{"compound": "PtPd₅As", "space_group": "P4/mmm", "system": "neutral palladium vacancy (VPd) (11-fold site), 28-atom cell", "method": "r²SCAN+SOC", "density of states within about 0.4 eV of the Fermi level [states/eV per atom]": 0.734}
{"compound": "PdSe2", "space_group": "Pa-3", "system": "Ca substituting for Pd, 1 in 16", "method": "vdW-DF3-opt2", "density of states within about 0.4 eV of the Fermi level [states/eV per atom]": 0.555}
{"compound": "PdRh2S4", "space_group": "I41/amd", "system": "neutral Rh vacancy, 28-atom cell", "method": "r2SCAN", "density of states within about 0.4 eV of the Fermi level [states/eV per atom]": 0.584}
{"compound": "Fe₆GaGe", "space_group": "P4/mmm", "method": "PBEsol", "density of states within about 0.4 eV of the Fermi level [states/eV per atom]": 0.940, "spin polarisation near the Fermi level [%]": -15.07, "largest spin moment on one atom [μB]": 2.465, "magnetocrystalline anisotropy (positive for an easy axis) [meV/atom]": -0.002, "magnetocrystalline anisotropy per volume (positive for an easy axis) [MJ/m³]": -0.026, "orbital moment of the most magnetic element [μB]": 0.043}
{"compound": "Cu6ZnCdSn4O12", "space_group": "I4mm", "method": "vdW-DF2", "density of states within about 0.4 eV of the Fermi level [states/eV per atom]": 0.397}
{"compound": "YPdGa₂Al₄", "space_group": "P4/mmm", "system": "neutral native yttrium interstitial (Yᵢ), 32-atom cell", "method": "optB88-vdW", "density of states within about 0.4 eV of the Fermi level [states/eV per atom]": 0.350}
{"compound": "Ca₂PdIn", "space_group": "P4/mmm", "system": "neutral calcium on the palladium site (CaPd), 32-atom cell", "method": "r²SCAN+SOC", "density of states within about 0.4 eV of the Fermi level [states/eV per atom]": 0.536}
{"compound": "TiNi₅Cu₂", "space_group": "I4/mmm", "system": "neutral copper vacancy (VCu), 32-atom cell", "method": "PBEsol", "density of states within about 0.4 eV of the Fermi level [states/eV per atom]": 0.944}
{"compound": "Y₃Zr₃TaN₈", "space_group": "R3̄m", "method": "optB88-vdW", "density of states within about 0.4 eV of the Fermi level [states/eV per atom]": 0.161}
{"compound": "GeSi₆C₆Sn", "space_group": "Cm", "system": "neutral silicon vacancy (VSi) (site 2 of 6), 28-atom cell", "method": "PBEsol", "remark": "doubtful: it relaxed to a cell whose proportions differ from the given one's by over 8%", "density of states within about 0.4 eV of the Fermi level [states/eV per atom]": 0.059}
{"compound": "W2Re2SSe7", "space_group": "P1", "system": "neutral Se vacancy (site 6 of 7), 24-atom cell", "method": "r2SCAN", "density of states within about 0.4 eV of the Fermi level [states/eV per atom]": 0.319}
{"compound": "Ti₃CuZn₂", "space_group": "P4/mmm", "system": "neutral copper on the zinc site (CuZn), 24-atom cell", "method": "HISS", "density of states within about 0.4 eV of the Fermi level [states/eV per atom]": 0.735}